Calculated properties

Task: estimate the LDA result for a neutral Cu-site vacancy (VCu) in CaCuZnAl (R3m) (32-atom cell, from the pure elements) (remark: doubtful: it includes the strain energy of another functional's geometry).
Answer: defect formation energy 1.02 eV

Q: What does HSE06 give for Ga substituting for In in InSn (P-6m2) (1 in 18)?
A: The substitution energy is 0.17 eV.

Q: What does HSE06 give for the (001) surface of CuSbS2 (C2/c) (10.6 Å film) (remark: doubtful)?
A: The ionization potential is 5.20 eV.
In the lab, CuSbS2 (Pnma) shows an ionisation energy of 4.98 eV (XPS).

Q: What does r2SCAN give for the (0001) surface of PuCl₃ (P6₃/m) (6.2 Å film) (remark: doubtful: it includes the strain energy of another functional's geometry)?
A: The surface energy is 0.45 J/m2.

Task: estimate the CHGNet 0.3.0 (machine-learned potential) result for Nb₂TiVO₈ (Cmmm) (remark: without LO-TO splitting).
Answer: highest optical phonon frequency at Γ 608 cm⁻¹

Task: estimate the r2SCAN result for Ba₃Al₄ (Immm).
Answer: near-Fermi-level density of states (DOS, window half-width ≈ 0.2 eV) 0.931 states/eV per atom

Q: What does HSE06 give for the (110) surface of Hf3RuZn2 (P4/mmm) (4.6 Å film)?
A: The E_vac − EF is 4.18 eV.

Task: estimate the PBEsol result for a neutral Al-site vacancy (VAl) in L12 PuAl₃ (32-atom cell).
Answer: near-Fermi-level density of states (DOS, window half-width ≈ 0.4 eV) 1.159 states/eV per atom, net μ_spin per cell 0.000 μB and maximum local spin moment 4.885 μB

Q: What does vdW-DF3-opt2 give for Ag₉Zn₂Al (P4/mmm)?
A: The near-Fermi-level density of states (DOS, window half-width ≈ 0.4 eV) is 0.291 states/eV per atom.

Q: What does LDA give for a neutral Cu-site vacancy (VCu) in CsCuC₂ (P4₂/mmc) (32-atom cell, from the pure elements) (remark: doubtful: it includes the strain energy of another functional's geometry)?
A: The defect formation energy is 3.59 eV.

Task: estimate the HSE06 result for the (110) surface of LaYRuPd (F4̄3m) (9.9 Å film) (remark: doubtful: it includes the strain energy of another functional's geometry).
Answer: surface energy 1.02 J/m2

Task: estimate the r²SCAN+SOC result for Ba₅As₂ (P1̄).
Answer: near-Fermi-level density of states (DOS, window half-width ≈ 0.4 eV) 0.842 states/eV per atom

Task: estimate the HSE06 result for a (112̄0) slab of Pt₂Al₃ (about 8 Å thick).
Answer: calculated energy gap 0.00 eV

Task: estimate the HSE06 result for the (100) surface of Ir₂Zn₂B (P4/mbm) (5.7 Å film) (remark: doubtful: it includes the strain energy of another functional's geometry).
Answer: surface energy 2.34 J/m2

Task: estimate the rev-vdW-DF2 result for LuSb₅TeO₁₂ (P1).
Answer: ΔHf -1.68 eV per atom

Task: estimate the HSE06 result for the (100) surface of PdAuAg (C2) (9.2 Å film).
Answer: calculated energy gap 0.00 eV